Simulation summary

Q: What does PBE give for the (100) face of orthorhombic Ni2GeSi [#31] (3.4 Å film)?
A: The work function is 4.6 eV.

Task: estimate the r2SCAN result for a (110) film of NaLaO2 (about 8 Å thick, with Dy for the outermost La).
Answer: largest spin moment on one atom 4.841 μB

Task: estimate the PBEsol result for the (11-20) surface of GeSiC [P3m1] (8.2 Å film).
Answer: surface energy 1.1 J/m2

Q: What does PBEsol give for tetragonal Y3InP3N [#123]?
A: The volume is 20 Å³/atom.